Computed values

Compound; Case; Theory; Remark; Result
NH3 adsorbed on Si(111), with one F on each top Si atom; coverage 0.87 per nm², intact; rev-vdW-DF2//r2SCAN+rVV10; "not checked against measurements; an idealized termination"; adsorption energy E_ads (negative = exothermic) -0.37 eV
amorphous indium zinc oxide with an atomic In:Zn ratio of 1:3; O atom (neighbours Zn at 1.98 Å (which has 4 O), Zn at 2.00 Å (4 O), Zn at 2.06 Å (4 O), Zn at 2.09 Å (4 O)), pristine, quenched model 1, 1 eV broadening, energies calibrated against the measured ZnO peak; LAK with a full core hole on r2SCAN geometries; "such values missed their lab check; a learned potential made the glass"; "photon energy at which the O K-edge absorption cross section first reaches 0.25 Mb 531.94 eV; intensity-weighted mean energy of the O K-edge absorption (528–548 eV) 538.29 eV; position of the 1st of 3 absorption peaks at the O K edge 534.1 eV; position of the 2nd of 3 oxygen K-edge absorption peaks 539.0 eV; position of the 3rd of 3 oxygen K-edge X-ray absorption peaks 543.7 eV"
a-SiO2 with an OH site density of 4.1 sites/nm²; "reaction O-H* + MoOCl4 → O-MoOCl3* + HCl at a full inhibitor layer of trimethoxy(propyl)silane (bound by Si(nPr)(OMe)3 + H* → SiC5H13O2* + CH4O; 2.8 per nm²), cell footprint 1.45 nm²"; HSE06-D3(BJ)//r2SCAN+rVV10; "not checked against measurements; one patch of a glass that a learned potential made; the slab has a lower form"; "transition-state energy referenced to the reactants at infinite separation 2.54 eV; ΔE‡ (from the adsorbed state) 3.16 eV; shift of the transition-state energy by the inhibitor, inhibited less uninhibited surface, each at its best site 2.95 eV; energy of the adsorbed products relative to the separated reactants 2.10 eV; reaction energy between isolated reactants and isolated products 1.18 eV"
gaseous GeBr3I; name: tribromoiodogermane; ωB97X-D3(BJ); -; "Hirshfeld charge of the germanium atom 0.29 e; Hirshfeld charge on each Br atom -0.09 e; Hirshfeld charge of the iodine atom -0.03 e"
bare wurtzite ZnO(10-10); ordered monolayer of the thiol C8H18S (R-SH → RS* + H*, R = octyl, H* on a surface anion); BEEF-vdW on rev-vdW-DF2 geometries; this kind of calculation missed its lab check; packing density with the lowest energy per molecule among 2.98, 3.98 and 4.47 2.98 molecules/nm²
clean (111) surface of copper; "reaction Hf(OtBu)4 → C16H35HfO4* + H* (by C-H scission; Hf(OtBu)4 = tetrakis(tert-butoxo)hafnium), cell footprint 1.48 nm²"; RPBE//r2SCAN+rVV10; not checked against measurements; energy of the adsorbed products relative to the separated reactants, with surface annealing 3.75 eV
nitrided SiO2 on Si0.75Ge0.25(110) strained to Si; "Ge atom (bonded to 4 Si at 2.38 to 2.40 Å; 8.6 Å into the Si0.75Ge0.25 from the interface) in a stack"; HSE06; one small model of the interface; Ge IAO charge (ground state) -0.09 e
a-TiO2 with an OH site density of 4.1 sites/nm²; "reaction C5H13O3Si* + H2 → C5H14O3Si + H* at a full inhibitor layer of trimethoxy(propyl)silane (bound by Si(nPr)(OMe)3 + H* → SiC5H13O2* + CH4O; 2.0 per nm²), 1.46 nm² supercell, gas pressure 10 Pa"; transition-state theory on r2SCAN+rVV10; "this method missed its lab check on layers' densities and losses; one patch of a glass that a learned potential made; with estimated vibrations"; "Arrhenius activation energy of the surface reaction starting from the adsorbed state at 250 °C 1.92 eV; log₁₀ of the Arrhenius prefactor for the surface reaction starting from the adsorbed state, in s⁻¹, at 250 °C 11.3; log10(k/s⁻¹) from the adsorbed state at 250 °C -7.2; log10 of the back-reaction rate constant in s⁻¹ at 250 °C 12.3; Ea,des of the gaseous product at 250 °C (Arrhenius) 1.02 eV; log10(ν_des / s⁻¹) of the gaseous product at 250 °C 21.8"
a free-standing (001) film of 6 cation layers cut from monoclinic (P21/c) ZrO2; with 1 × (3 O replaced by 2 N) on each face per 27 Å² cell; r2SCAN+rVV10; not checked against measurements; "effective co-ordination number of cation layer 1, counting inwards from each face and averaging the two 4.9; effective co-ordination number of cation layer 2, counting inwards from each face and averaging the two 5.9; effective co-ordination number of cation layer 3, counting inwards from each face and averaging the two 6.8"
H interstitial in amorphous Ga-Zn-O (Ga:Zn = 1:2); S3 (156-atom structural model); DD-PBE0 + transition-state theory with r2SCAN prefactors; "a learned potential made the glass; the activation energy is too high, to judge by measurements"; "activation energy Ea for diffusion of the defect with charge +1 between 100 and 400 °C 1.46 eV; common logarithm of the pre-exponential diffusion constant D₀ in cm² s⁻¹, charge state +1, 100 to 400 °C -0.4"
clean (0001) surface of ruthenium; HfI4 adsorbed, cell footprint 1.01 nm²; r2SCAN+rVV10; -; "shortest distance from the molecule's Hf to the surface's Ru 2.44 Å; shortest distance from the molecule's I to the surface's Ru 2.74 Å; maximum Hf-I bond elongation upon adsorption 19 %; net charge of the adsorbed molecule by Bader charge analysis 0.06 e"
loss of the cyclo-CCHCHCHCH ligand from Mo(cyclo-CCHCHCHCH)(CH2CHCH2)(CO)2* to the Mo(111) surface, leaving Mo(CH2CHCH2)(CO)2*; -; rev-vdW-DF2; this method puts whole depositions too far uphill; energy change of the surface reaction, each species adsorbed on its own -0.93 eV
gaseous ICN; name: cyanogen iodide; ωB97M-V without VV10//ωB97X-D3(BJ); -; dipole moment 3.74 D
lanthanum-doped Hf0.75Zr0.25O2 in the polar Pca2_1 phase, La on 6.25% of cation sites with compensating V_O on 1.56% of O sites; σ = 0, single SQS configuration, Hf23Zr7La2O63; PBEsol; not checked against measurements; "unit-cell edge length a 5.265 Å; unit-cell dimension along the b axis 5.052 Å; cell parameter c 5.094 Å"
polar orthorhombic (Pca21) Hf0.5Zr0.5O2 with La on 6.25% of the cation sites and compensating vacancies on 1.56% of the O sites; (111) film at 0% biaxial strain, one quasi-random Hf15Zr15La2O63 cell, single domain, axis 1 the long one and 3 along the polarization as counted from fluorite; r2SCAN; not checked against measurements; d33,f (clamped film, out-of-plane) -3.89 pm/V
HfO2 (polar orthorhombic, No. 29) doped with Nb on 3.12% of cation sites and N on 1.56% of anion sites; σ = 0, single SQS configuration, Hf31NbO63N; HSE06; not checked against measurements; "unit-cell edge length a 5.246 Å; unit-cell dimension along the b axis 5.029 Å; cell parameter c 5.060 Å"